First-principles data

With DFT (PBEsol), we obtain for YMoC2 (space group P63/mmc) a density of states within about 0.2 eV of the Fermi level of 0.405 states/eV per atom, a shear modulus (Hill average) of 129.9 GPa, a Young's modulus (Hill average) of 328.7 GPa, an elastic constant C11 of 398.5 GPa, an elastic constant C12 of 136.7 GPa and an elastic constant C13 of 156.3 GPa.
With AM05, we obtain for MgAg2In (space group Fm-3m) a density of states within about 0.2 eV of the Fermi level of 0.205 states/eV per atom and a mean Fermi velocity of 14.20 10⁵ m/s.
With DFT (PBEsol), we obtain for Nb4InAlC2 (space group P-6m2) a density of states within about 0.2 eV of the Fermi level of 0.434 states/eV per atom, a shear modulus (Hill average) of 114.3 GPa, a Young's modulus (Hill average) of 282.9 GPa, an elastic constant C11 of 323.1 GPa, an elastic constant C12 of 88.45 GPa and an elastic constant C13 of 123.9 GPa.
Calculations on Ag5Sn (space group P-62m) (+2% equibiaxial strain in (0001), other strain components zero) with DFT (r2SCAN) yield a density of states within about 0.2 eV of the Fermi level of 0.325 states/eV per atom and a mean in-plane stress, positive in tension of 3.777 GPa.
With PBEsol+SOC, we obtain for MgIrPtZn (space group F-43m) a density of states within about 0.2 eV of the Fermi level of 0.310 states/eV per atom.
Calculations on SrAg2Si2 (space group I4/mmm) (fixed SrAg2Zn2 cell) with r2SCAN+rVV10 yield a density of states within about 0.2 eV of the Fermi level of 0.334 states/eV per atom.
With DFT (PBEsol), we obtain for LaNiO2 (space group P4/mmm) (-0.8% biaxial strain in the (001) plane) a density of states within about 0.2 eV of the Fermi level of 0.315 states/eV per atom, a mean Fermi velocity of 4.931 10⁵ m/s, a largest spin moment on one atom of 0.090 μB, an energy relative to the unstrained cell of 2.318 meV/atom, a mean in-plane stress, positive in tension of -3.443 GPa and a spin polarisation near the Fermi level of -6.86 %.
Calculations on ScAl2 (space group P6/mmm) with SCAN yield a density of states within about 0.2 eV of the Fermi level of 0.361 states/eV per atom and a mean Fermi velocity of 5.938 10⁵ m/s.
With AM05, we obtain for Hf2V3Mn (space group R-3m) a density of states within about 0.2 eV of the Fermi level of 1.209 states/eV per atom.
With DFT (r2SCAN), we obtain for MgLu3O (space group Pm-3m) (+2% biaxial strain in the (111) plane) a density of states within about 0.2 eV of the Fermi level of 0.511 states/eV per atom, an energy relative to the unstrained cell of 9.210 meV/atom and a mean in-plane stress, positive in tension of 3.479 GPa.
Calculations on TiAs2 (titanium diarsenide) (space group P6422) with hybrid DFT (HSE06) (remark: doubtful) yield a density of states within about 0.2 eV of the Fermi level of 0.417 states/eV per atom.
With WC, we obtain for AgPdAl2 (space group Fm-3m) a density of states within about 0.2 eV of the Fermi level of 0.205 states/eV per atom.